First-principles data

compound & symmetry & system & method & remark & result \\
\hline
4H-silicon carbide & - & Si$_\text{C}$-Al$_\text{Si}$, 4H polytype, charge 0, spin 1/2, on the quasi-cubic site of C and the quasi-cubic site of Si, about C3v symmetry, nucleus: Si with 4 C at 1.90 Å, 3.2 Å from the atom with the most spin & HSE06 & - & net spin on the atom (in its Voronoi cell) 0.004 electrons; net s spin on the atom (in its PAW sphere) 0.003 electrons; net p spin on the atom (in its PAW sphere) -0.001 electrons \\
HfO$_2$ (hafnia) & Pca2$_1$ & Sc$_\text{Hf}$-Mg$_\text{Hf}$, charge 0, spin 1/2, about C1 symmetry, nucleus: Hf with 7 O at 2.07 to 2.23 Å, 2.12 Å from the atom with the most spin & r2SCAN on HSE06 geometries & a lower, rearranged state exists; the electron may be partly the host's own & net spin on the atom (in its Voronoi cell) -0.013 electrons \\
diamond cubic Si & Fd-3m & Au on Si's site next to interstitial Fe, charge -1, spin 2, about Cs symmetry, nucleus: Au with 4 Si at 2.32 to 2.44 Å and 1 Fe at 2.53 Å, part of the defect, 2.53 Å from the atom with the most spin & DD-PBE0 on HSE06 geometries & the ground state is unsure & net spin on the atom (in its Voronoi cell) 0.147 electrons \\